Sc3AsSeS (Imm2) / HSE12s / computed Eg: 0.00 eV